First-principles data

According to DFT (r2SCAN), Sc4CNO2 [I4/mmm] has a lattice constant a of 4.522 Å, a lattice constant c of 8.971 Å, a density of 4.307 g/cm³, a mean distance to the nearest neighbour of 2.243 Å and a shortest distance between two atoms of 2.243 Å.

At the DFT (r2SCAN) level, Ru incorporated on the Al sublattice in Nb2AlC MAX phase [P63/mmc, No. 194] (substitution level 1/8) shows a lattice constant a of 3.106 Å, a lattice constant c of 13.92 Å, a mean distance from the doped site to its 12 nearest neighbours of 2.981 Å and a change in volume per atom of -0.136 %.